Formula & Symmetry & System & Method & Remark & Result \\
\hline
zircon-type HfSiO4 & - & Hf vacancy defect (Vac_Hf), charge +2, spin 1, about C2 symmetry, nucleus: Si with 4 O at 1.62 to 1.63 Å, 3.38 Å from the atom with the most spin & r²SCAN on HSE06 geometries & the state is in doubt & net spin on the atom (in its Voronoi cell) -0.001 electrons \\
aqueous [Sb(H3SiO4)(OH)2(H2O)] & - & seesaw, singlet, ligand bound by 1 O, protonated at O ×3; ligand, in any protonation state: silicate & B3LYP-D4/C-PCM with no outer waters & - & bond length from Sb to the ligand's O 2.042 Å; bond length from Sb to hydroxide 2.035 Å; bond length from Sb to water 2.637 Å \\
breakdown of Si(CH3)(OH) already adsorbed on ruthenium (0001) into SiCH3* and OH* & - & - & RPBE//rev-vdW-DF2 & - & activation barrier from the adsorbed reactant 0.78 eV \\
amorphous Si3N4 with 4.3 NH2 and 4.3 NH per nm² & - & tetrakis(dimethylamido)hafnium adsorbed on a full inhibitor layer of pivalic acid (bound by tBuCOOH + NH2* → C5H9O2* + NH3; 3.4 per nm²), less one molecule per cell,, 1.16 nm² cell & r²SCAN+rVV10 & not checked against measurements; one patch of a glass that a learned potential made; the slab has a lower form & molecular adsorption energy (negative if bound) -0.76 eV \\
gas-phase dissociative electron attachment e⁻ + Ru(CO)3(NMe3) → Ru(CO)3⁻ + NMe3 & - & - & PBE0-D3(BJ)//ωB97X-D3(BJ) & not checked against measurements & thermochemical threshold energy at 0 K -0.25 eV \\
hydrolysis of the Si–N bond in the silicon nitride cluster model Si(NH2)3-NH2 by water in aqueous solution & - & microsolvated by 3 additional waters, in pure water, associative channel, not the lowest located & ωB97M-V/SMD//B3LYP-D4 & this method missed its lab check; ωB97M-V's Si-N barriers are far below those from measured etch rates & Gibbs energy barrier at 25 °C (largest rise from the reactants or any minimum reached first) 77.1 kJ/mol \\
the gas-phase dissociation TiCp(OMe)2⁻ → Ti(OMe)2⁻ + Cp & - & - & ωB97M-V//ωB97X-D3(BJ) & not checked against measurements; a ground state's spin is unsure; more diffuse functions might bind the anion more; the ion is at best metastable & dissociation energy at 0 K 3.41 eV \\
rutile-phase TiO2 containing 2 Al in place of Ti and 1 vacant O site per 16 formula units & - & most energetically favorable configuration examined, (100) film with +1% biaxial misfit strain, symmetry P1, ideal rutile parent-cell axes & PBEsol on r²SCAN+rVV10 geometries & not checked against measurements; the rutile cell can't hold a distortion that may lower it & mean Born effective charge of Al along a 3.90 e; mean Born effective charge of Al along b 3.96 e; mean Born effective charge of Al along c 3.48 e; mean Born effective charge of Ti along a 5.42 e; mean Born effective charge of Ti along b 5.57 e; mean Born effective charge of Ti along c 7.03 e \\
amorphous phase of In-Ga-Zn-O with 4:1:1 cation stoichiometry & - & O atom (neighbours Ga at 1.95 Å (which has 4 O), Zn at 1.99 Å (4 O), In at 2.22 Å (4 O), In at 2.27 Å (6 O); 2.79 Å from the defect) at an O vacancy (charge +1; the missing O was bonded to 4 In; nearest metals In at 1.8 Å, In at 2.1 Å, In at 2.2 Å, In at 2.6 Å and In at 3.6 Å) & r2SCAN meta-GGA & a learned potential made the glass; this form is never the stable one in HSE06 & net s spin on the atom (in its PAW sphere) 0.007 electrons; net p spin on the atom (in its PAW sphere) 0.068 electrons \\
reaction cyclo[C(CCH)CCHCHCHCH]* → cyclo[C(C)CCHCHCHCH]* + CH* on Mo(110) precovered with 10.7 O per nm² & - & lateral cell area: 1.12 nm² & harmonic transition-state theory on r²SCAN+rVV10//rev-vdW-DF2 & the same calculation in rev-vdW-DF2 missed its lab check on clean surfaces' barriers; the layer has a lower arrangement that the search missed; the barrier may be too high, as the path starts above the reactants' lowest state; the layer rearranges into a higher form than its reference, and a lower one may exist & log10 of the backward rate constant in s⁻¹ (300 °C, per site at unit coverages) -1.4 \\
amorphous InGaZnO4 & - & In atom (bonded to 6 O; 2.44 Å from the defect) at interstitial H (charge +1; as a hydroxyl; nearest metals In at 2.4 Å, Zn at 2.5 Å, Zn at 2.6 Å, In at 2.6 Å and Ga at 2.7 Å) & HSE06 on r²SCAN geometries & such values missed their lab check, which had only other elements; a learned potential made the glass & quadrupole coupling C_Q of ¹¹⁵In -189 MHz \\
surface reaction CH3C(CH2)OH_ads → CH3C(CH)OH_ads + H_ads on single-crystal Cu(111) & - & - & RPBE//rev-vdW-DF2 & not checked against measurements & reaction energy (each species adsorbed separately) 0.52 eV \\
unsupported 5-cation-layer HfO2 (111) slab cleaved from the cubic Fm-3m phase & - & in-plane lattice relaxed, with areas as cut, bare, held to its symmetry & r²SCAN+rVV10 & not checked against measurements; keeps its phase only while its symmetry is held & spacing between cation layers 1 and 2 (counted from the surface, mean of both faces) 2.955 Å; spacing between cation layers 2 and 3 (counted from the surface, mean of both faces) 3.005 Å \\
amorphous phase of In-Ga-Zn-O with 1:1:4 cation stoichiometry & - & Zn atom (with a share of the trapped electrons; neighbours O at 1.96, 2.09 and 2.19 Å; nearest metal Ga at 2.57 Å; 1.72 Å from the defect) at an O vacancy (charge 0; the missing O was bonded to 1 In, 1 Ga and 2 Zn; nearest metals Ga at 1.6 Å, Zn at 1.7 Å, In at 2.4 Å, Zn at 2.6 Å and Zn at 3.3 Å) & LAK ΔSCF on r²SCAN geometries & not checked against measurements; a learned potential made the glass & core-level Zn 2p binding-energy shift (relative to its element's mean in the defect-free film) 0.38 eV \\
W on the Ti site at the 180° ferroelectric domain wall on the (100) plane in tetragonal BaTiO3 & - & epitaxially strained to SrTiO3 (a and b fixed), charge state q = +2, defect at fractional coordinates (0.5, 0.5, 0.5) of the non-polar parent cell, one defect per 65 Å² of wall, planar wall motion & HSE06 on r²SCAN+rVV10 geometries & not checked against measurements; may not be converged with the cell's length & barrier for the same area of wall without the defect 0.413 eV \\
conversion of HF and SiH(OH)3 to SiF(OH)3 and H2 in an aqueous medium & - & non-ionized species at 1 mol·L⁻¹ in pure water, solvent not modeled explicitly & ωB97M-V/SMD//B3LYP-D4 & checked against only a few measurements; the continuum hydrates HF too weakly & Gibbs energy of reaction at 25 °C -122.5 kJ/mol; electronic energy of reaction -116.9 kJ/mol \\
In2O3 with an amorphous structure & - & O atom (bonded to 4 In; 2.54 Å from the defect) at interstitial H (charge -1; as H on metal; nearest metals In at 1.9 Å, In at 1.9 Å, In at 2.7 Å, In at 2.7 Å and In at 3.4 Å) & r2SCAN meta-GGA & not checked against measurements; a learned potential made the glass; usually not the lowest form at this charge; includes a lasting rearrangement of the glass; without the cell's charged background, about 0.2 eV higher per unit of positive charge; with the core hole its sign may differ & initial-state O 1s binding-energy shift (relative to its element's mean in the defect-free film) 0.08 eV; initial-state O 1s binding-energy shift (relative to the same atom without the defect) -0.14 eV \\
isolated Ca⁰–As⁰ atom pair & - & lowest electronic state found, head-on collision, vs. center-of-mass energy & scalar-relativistic r²SCAN & not checked against measurements & distance of closest approach (at 1 eV) 1.952 Å; distance of closest approach (at 3 eV) 1.820 Å; distance of closest approach (at 10 eV) 1.581 Å; distance of closest approach (at 30 eV) 1.314 Å; distance of closest approach (at 100 eV) 1.029 Å; distance of closest approach (at 300 eV) 0.766 Å \\
gaseous AsCl2 & - & name: arsenic dichloride & CCSD(T)//ωB97X-D3(BJ) & not checked against measurements; a ground state's spin is unsure & adiabatic electron affinity 1.79 eV; anion vertical detachment energy 1.93 eV \\
bare (0001)-oriented slab of hexagonal La2O3 & - & surface O atom (bonded to 4 La; 0.8 Å below the adsorbate-free surface's top heavy atom; one of 3 alike) beside the adsorbed product of the step HfCl4 → HfCl3* + Cl*, at a coverage of 0.83/nm² & r²SCAN on r²SCAN+rVV10 geometries & the product may have lower forms & Bader charge of O (ground state) -1.35 e; range of the initial-state O 1s shifts over the like atoms (highest less lowest) 0.11 eV \\
the gas-phase dissociative ionization e⁻ + MoHCl → MoH + Cl⁺ + 2 e⁻ & - & - & CCSD(T)//ωB97X-D3(BJ) & not checked against measurements & thermochemical threshold energy at 0 K 16.75 eV \\
c-Si & - & complex formed by a substitutional Sn impurity and N in an interstitial position (Sn_Si–N_i), q = +1, point group Cs & PBEsol at r²SCAN's lattice & the structure may be metastable in r2SCAN & mean distance from N to 3 Si neighbours (for the defect's N, 64-site cell, one k-point) 1.745 Å \\
zinc-blende SiGe & F-43m & Cr-for-Si substitution (Cr_Si), ordered compound, not a random alloy, M_tot(q = 0) = 2 μB, M_tot(q = -1) = 3 μB & r2SCAN meta-GGA & may be a broken-symmetry spin state; the carrier changes its orbital on the way; from an extrapolated curve; such barriers missed their lab check, and real ones can be far lower & classical capture barrier from the configuration-coordinate curves (electron capture at charge 0) 0.02 eV; classical capture barrier from the configuration-coordinate curves (hole capture at charge -1) 0.56 eV \\
product complex (PC) for the ligand exchange ZrF4(g) + SiH2Cl2(g) → ZrClF3(g) + SiH2ClF(g) & - & S = 0 & ωB97X-D3(BJ) & - & Si-F distance (bond that the reaction forms) 1.64 Å; Si-F Mayer bond order (bond that the reaction forms) 0.89 \\